Simulation summary

Calculations on SnCuLa<sub>3</sub>Se<sub>7</sub> (P6<sub>3</sub>) with r²SCAN+rVV10 yield a quadrupole splitting of ¹¹⁹Sn of 0.19 mm/s. Calculations on ZnCdMg<sub>2</sub>Se<sub>4</sub> (I-42m) with r²SCAN+rVV10 yield a net magnetic moment of 0.00 μB per atom. With HSE06, we obtain for SnZn<sub>2</sub>GeN<sub>4</sub> (Pc) a volume of 12.4 Å³ per atom. Calculations on AlMo<sub>2</sub>C MAX phase with r²SCAN yield a volume of 13.2 Å³ per atom.